Calculated properties

## wolframite-type InO4V, -1% isotropic strain within the (100) plane
mBJ results
directionally averaged hole effective mass (harmonic mean): 1.617 m_e

## cubic AsO6PbSbSr (F-43m)
GGA-PBEsol results
remark: doubtful: the gap is so narrow that the bands may be inverted
directionally averaged hole effective mass (harmonic mean): 0.584 m_e

## triclinic C6H11NO2 (P-1), +1.5% axial strain along [010] at fixed cross-section
r2SCAN+D3(BJ)-ATM results
energy relative to the unstrained structure: 0.124 meV per atom

## Hf5ZrGa2O2 (Amm2)
r²SCAN results
cell length a: 8.635 Å
cell length b: 3.406 Å
cell length c: 11.11 Å
ρ_calc: 11.74 g/cm3
mean NN distance: 2.363 Å

## cubic GaSc3 (Pm-3m)
r²SCAN results
ΔHf: -0.34 eV atom⁻¹

## Sc2Ti6N (Fm-3m), -3% uniaxial strain along [001]
r²SCAN results
atomic volume: 16.8 A^3/atom

## tetragonal BaCu2P2 (P4/nmm), +3% isotropic strain within the (001) plane
r2SCAN+D4 results
near-Fermi-level density of states (DOS, window half-width ≈ 0.2 eV): 0.417 states/eV per atom

## monoclinic H8PbSr2 (C2/m)
r²SCAN results
ΔHf: -0.04 eV atom⁻¹

## trigonal AlBGa4N6 (P3m1)
r2SCAN0 results
calculated minimum direct energy gap: 4.760 eV

## trigonal Ba3CaHf2S8 (P-3m1)
GW (G₀W₀@HSE06) results
calculated minimum direct energy gap: 3.999 eV

## orthorhombic Ag2Al (Cmmm), ε_[010] = -0.5%, uniaxial
r²SCAN results
longest Al–neighbour distance in the first coordination sphere: 2.968 Å
mean transverse strain ε_trans: 0.177 %

## trigonal CoNi2Sn3 (P-3m1)
r²SCAN results
ρ_calc: 9.535 g/cm3
mean NN distance: 2.712 Å
cell length a: 4.437 Å
cell length c: 5.439 Å
average nearest-neighbor distance at the 8-coordinate Sn site: 2.718 Å

## orthorhombic AlCu2GaSe4 (Aem2)
r²SCAN results
remark: doubtful: the gap is so narrow that the bands may be crossed or inverted
calculated band gap: 0.12 eV
experiment: CuAl0.5Ga0.5Se2 (alloy): band gap 2.21 eV (single crystal, 10 K, from A exciton series, wavelength-modulated reflectivity)

## In3NP2 (P3m1)
HSE06 results
calculated band gap: 0.00 eV

## tetragonal Pd2TiZr (P4/mmm), -1% isotropic strain within the (001) plane
MS-PBEl results
atomic volume: 16.9 A^3/atom

## trigonal MgMn3Se2Te2 (P3m1)
PBEsol+DMFT results
largest lasting magnetic moment of any d shell in the paramagnetic regime: 4.840 μ_B
largest instantaneous d-shell magnetic moment: 4.857 μ_B

## orthorhombic Ni2W (Cmcm), +2% biaxial (001) strain at constant perpendicular cell length
MS-PBEl results
calculated band gap: 0.00 eV

## monoclinic MoTe6V2 (C2/m), ε_[100] = -0.75%, uniaxial
optB86b-vdW results
remark: doubtful
near-Fermi-level density of states (DOS, window half-width ≈ 0.2 eV): 0.428 states/eV per atom

## orthorhombic BaHf3O9Pb2 (Cmmm)
GGA-PBEsol results
atomic volume: 14.1 A^3/atom

## B20 CrGe (P213)
GGA-PBEsol results
total magnetic moment per atom: 0.37 μB per atom

## orthorhombic Co6TaTi5 (Cmmm), at 10 gigapascals
mTASK results
near-Fermi-level density of states (DOS, window half-width ≈ 0.4 eV): 0.542 states/eV per atom
spin polarization near EF: 65.19 %
largest local spin magnetic moment μ_spin: 1.445 μ_B

## tetragonal Ag2Ni5Sn (I4/mmm)
SevenNet-0 (machine-learned potential) results
ΔHf: 0.03 eV atom⁻¹

## tetragonal AsB2P (I-42d), ε_[001] = +1.6%, uniaxial
HSE06 results
mean transverse strain ε_trans: -0.283 %

## cubic S2Ti, +2% biaxial (110) strain at constant perpendicular cell length
r²SCAN results
calculated band gap: 0.00 eV
experiment: unstrained S2Ti (P-3m1): band gap 0.2 eV (approximate, degenerate semiconductor)